Within DFT-r2SCAN, Sr$_{3}$NiO$_{5}$ (I4/mcm, tetragonal) is found to have a largest atomic magnetic moment of 1.92 μ_B, a magnetization of 0.36 T, a magnitude of the spin polarisation P at the Fermi energy of 100 % and a min(E$_{non}$-FM) − E$_{FM}$ of 27 meV per magnetic atom.
Within DFT-PBE, CrMnAs$_{2}$ (P$\bar{3}$m1, trigonal) is found to have a largest atomic magnetic moment of 2.76 μ_B, a magnetization of 0.95 T, a magnitude of the spin polarisation P at the Fermi energy of 18 % and a min(E$_{non}$-FM) − E$_{FM}$ of 17 meV per magnetic atom.